Calculated properties

Task: estimate the transition-state theory on r²SCAN+rVV10 result for the reaction La-O + NH3 → La-NH2 + H-O of one molecule with one La-O bond in LaAlO$_3$ (amorphous) (single typical site, bond length 2.59 Å, first shell of target La: 7 O, of leaving O: 1 Al and 3 La, angles to the bond at O: 92°, 99°, 102°) (remark: not checked against measurements; a learned potential made the glass; other bonds change too; may be several orders of magnitude too high; the search is unsure in glasses with a metal; a higher saddle may lie on the way; no tunnelling or back reaction).
Answer: log10(k/s⁻¹) at 25 °C, with the molecule already next to the bond -12.8 and reaction rate per bond at 25 °C in equilibrium with a gas reservoir at 1 bar (log10 of the value in s⁻¹) -26.6

Task: estimate the r²SCAN on r²SCAN+rVV10 geometries result for one Ar atom in borosilicate glass with four B to 15 Si (modelled as Si30B8O72) (at one cell's bottleneck, in a ring of 8 Si, 3 B and 11 O atoms, centred 1.92 Å from the nearest atom of the undisturbed glass, closest contact Ar to O 2.67 Å) (remark: not checked against measurements; the glass is a bond-switching model).
Answer: activation energy for permeation, from the gas phase to the top of the easiest path through the glass 1.12 eV and diffusion energy barrier ΔE$_{diff}$ (top of the easiest pathway through the glass, with the lowest-energy site as zero) 1.16 eV

Q: What does DFT-r2SCAN give for a chlorine interstitial defect in c-silicon (most stable configuration of each charge state)?
A: The lowest principal value of the elastic dipole tensor for q = +1, E$_F$ = E$_{VBM}$ (positive = expansive) is 5.0 eV, the P$_2$ (principal elastic dipole components ordered P$_1$ ≤ P$_2$ ≤ P$_3$, positive = expansive), q = +1, E$_F$ = E$_{VBM}$ is 6.4 eV and the highest principal component of the elastic dipole tensor, P$_{max}$ (charge state +1, Fermi level at the valence band maximum, positive for expansion of the host) is 26.9 eV.

Task: estimate the PBEsol + non-self-consistent spin-orbit coupling on rescaled r²SCAN geometries result for an isolated [100] nanowire with a diameter of 0.74 nm, made of orthorhombic platinum silicide (Pnma) (16 atoms/cell, cell formula Pt$_8$Si$_8$) (remark: partly reconstructed from the ideal cut).
Answer: N(E$_F$) (with broadening, E$_F$ within the gap) 0.478 states/(eV atom)